Simulation summary

CH₂CO adsorbate on Pt(111)
functional: rev-vdW-DF2
shortest interfacial C–Pt bond, adsorbate C to surface Pt: 2.02 Å
carbon–hydrogen bond length in the adsorbate: 1.10 Å
carbon–carbon bond length in the adsorbate: 1.50 Å
carbon–oxygen bond length in the adsorbate: 1.20 Å